Calculated properties

- orthorhombic Ge2Si2TiV (F222), 1/1 SL: SevenNet-l3i5 (machine-learned potential) compression modulus 135 GPa